Task: estimate the r2SCAN result for K in an interstitial position (K_i) in CuAu-ordered Ga0.5Al0.5As (space group #115) (alloy with an ordered atomic arrangement).
Answer: nearest-neighbor K-Ga distance (charge state +1) 2.70 Å

Task: estimate the HSE06 result for interstitial K in zinc-blende GaAs (space group F-43m).
Answer: nearest-neighbor K-Ga distance (charge state +1) 2.69 Å